[r2SCAN] alpha-TeO2 (P41212, no. 92), rhodium at the tellurium position: Bader charge of the Rh atom in charge state +4 = 1.91 e, Bader charge of the Rh atom in charge state +3 = 1.79 e, Bader charge of the Rh atom in charge state +1 = 1.73 e, Bader charge of the Rh atom in charge state -1 = 1.37 e, Bader charge of the Rh atom in charge state -2 = 1.03 e, Bader charge of the Rh atom in charge state -3 = 0.69 e